{"compound": "Ti2TaPd3Si3", "space_group": "Amm2", "system": "+4.5% shear strain between [010] and [100]", "method": "DFT-r2SCAN", "calculated energy band gap [eV]": 0.00}
{"compound": "YInSi2O7", "space_group": "C2", "method": "HSE06@PBE", "calculated energy band gap [eV]": 5.50}